{"compound": "Al6Ni2TaTi3", "space_group": "P2/m", "method": "PBEsol", "volume [Å³/atom]": 14.6}